First-principles data

[hybrid DFT (HSE06)] A15 tungsten, Cd at a substitutional site (14-fold site), substitution level 1/32: density of states within about 0.4 eV of the Fermi level = 0.326 states/eV per atom
[DFT (r2SCAN)] WSi2C3 in No. 156: density of states within about 0.4 eV of the Fermi level = 0.276 states/eV per atom